Simulation summary

Compound  Symmetry  System  Method  Result
L1₂-ordered AgPt3  -  -  EAM (force field)  ΔE_mix vs. Fm-3m Pt and Fm-3m Ag 137.7 meV/atom
WVO4  Cmmm  (100) surface, 6.6 Å film  GGA-PBE  total magnetic moment per atom 0.22 Bohr magnetons per atom